Simulation summary

With r2SCAN ΔSCF on r2SCAN+rVV10 geometries, we obtain for an N atom (in C9H17N2Zr; bonded to 2 C and Zr, and to Mo of the surface) of reacted ZrCp(NMe2)3 (split into C9H17N2Zr (on Mo and O) and C2H6N (on Mo)) on Mo(110), with half a layer of O in threefold hollows (2×1) (coverage 0.89 per nm²) (remark: not checked against measurements; other products may be lower) a core-level N 1s binding-energy shift (relative to N bonded to 2 C and Zr in gaseous ZrCp(NMe2)3, a mean over 3 such atoms, after adding the adsorbate-free surface's work function) of 0.52 eV, an initial-state part of the N 1s shift (relative to N bonded to 2 C and Zr in gaseous ZrCp(NMe2)3, a mean over 3 such atoms, after adding the adsorbate-free surface's work function) of 2.60 eV and a final-state (screening) part of the N 1s shift (relative to N bonded to 2 C and Zr in gaseous ZrCp(NMe2)3, a mean over 3 such atoms, after adding the adsorbate-free surface's work function) of -2.08 eV. With r2SCAN+rVV10, we obtain for the band of the O-H stretch of weakly hydrogen-bonded OH bonded to Si (one mode per cell) at the reacting site after the step O-H* + MoO2Cl2 → O-MoO2Cl* + HCl on OH-terminated Si(111) (one OH per surface Si atom) (1.2 nm² cell) (remark: an idealized termination; the product may have lower forms) a harmonic vibrational wavenumber ν̃ of 3742 cm⁻¹ and a harmonic wavenumber after deuteration (H → D) of 2725 cm⁻¹. Calculations on an O atom (bonded to 1 In and 2 Ga; 2.97 Å from the defect) at an O vacancy holding two H (charge +2; as one H on metal and a hydroxyl; the missing O was bonded to 2 Ga and 1 Zn; nearest metals Ga at 1.9 Å, Ga at 2.2 Å, Zn at 2.6 Å, Ga at 3.0 Å and Ga at 3.6 Å) in amorphous In-Ga-Zn oxide (In:Ga:Zn = 1:4:1) with LAK on r2SCAN geometries (remark: such values missed their lab check; a learned potential made the glass) yield an electric quadrupole coupling constant C_Q of the O-17 nucleus of 5.11 MHz. Calculations on a parallel bilayer of GaSe-type AlS on GaS in AbbA CaaC stacking (sites lettered from the bottom, anions in capitals, strained to a common lattice) with DFT (LDA) (remark: not checked against measurements) yield a total energy minus that of the AbbA BccB stacking sequence of -0.68 meV per unit cell, an interlayer separation measured between the facing planes of atoms of 3.045 Å, an electrostatic potential of the top vacuum region relative to the bottom one of 42.9 mV, an interlayer shear mode (SM) frequency for rigid layers of 19.0 cm⁻¹ and an interlayer breathing frequency ωLB in the rigid-layer model of 34.3 cm⁻¹. With RPBE on r2SCAN geometries, we obtain for the point defect Ta_Si in rhodium silicide in Pnma, No. 62 (remark: not checked against measurements) a Ta impurity formation energy, referenced to bulk Ta and bulk Si of 2.03 eV. Calculations on the band of the C-O stretch of CO bonded to Ru (the lower in wavenumber of 2 such; one mode per cell) at the reacting site after the step O-H* + RuCpEt(CO)2 → O-Ru(C5H5)(CO)2* + C2H6 on SiO2(101) (α-cristobalite, 4.9 single silanols/nm²) (1.6 nm² cell) with r2SCAN+rVV10 (remark: the product may have lower forms) yield an average length of the stretching bonds of 1.151 Å and a Cartesian interatomic force constant along the bond of 100.0 eV/Å². With DFT-r2SCAN, we obtain for niobium impurity atoms dissolved in titanium disilicide in Cmcm, No. 63 (rich limits set by the pure elements or spontaneous vacancies, ignoring other compounds) (remark: not checked against measurements) an activation energy for interstitial diffusion at equilibrium under Ti-rich conditions, referenced to the most stable site of 6.11 eV and an activation energy for interstitial diffusion at equilibrium under Si-rich conditions, referenced to the most stable site of 7.52 eV. Calculations on initially bare diamond(100), with symmetric dimers (2×1), after adsorbing 7.9 HCl per nm² (1.01 nm² cell) with r2SCAN+rVV10 (remark: r2SCAN+rVV10's magnetism here may be an artefact) yield a broken back-bond count per simulation cell of 0. With DFT-PBEsol, we obtain for the Σ9 (221) symmetric tilt boundary about [1-10] in fcc Al, with Ga on an Al site (one Ga atom per 0.48 nm² of boundary, pulled along its normal at 0 K with the lateral lattice held, 80-site bicrystal 5.6 Å across at its narrowest with boundaries 14 Å apart, strain counted from the clean bicrystal's length, tension positive) (remark: not fully relaxed; a rearranged structure's, as it has already given way in part) a stress along the loading direction at 31.5% strain of 6.3 GPa and a stress along the loading direction at 33% strain of 6.2 GPa. With r2SCAN+rVV10, we obtain for wurtzite Al0.75Sc0.25N alloyed with Ca and Hf at 8.33% and 8.33% of the cation sites, respectively (stress-free, one quasi-random Al28Sc12Hf4Ca4N48 cell, uniform polarization reversal through the layered hexagonal structure) a mean displacement of the anion sublattice relative to the cation sublattice of 1.005 Å and a path-averaged effective charge of an anion of -3.05 e. With DFT-r2SCAN, we obtain for In on Si's site at the C core of the Lomer edge dislocation in SiC in F-43m (Burgers vector 1/2⟨110⟩, line along ⟨110⟩, glide plane (001), core structure: 5/7 ring, one defect per 12.3 Å of line) (remark: not checked against measurements; the crystal between the cell's cores is strongly sheared) a charge transition level ε(0/-1) in the bulk, relative to the VBM of 0.29 eV. With DFT-HSE06, we obtain for the point defect Fe_i in zincblende cadmium sulphide (remark: a lower state may be missing; less sure for a partly filled d or f shell; this method missed its lab check) a transition level ε(+2/+1) measured from the VBM of 1.79 eV and a transition level ε(+2/+1) measured down from the CBM of 0.32 eV.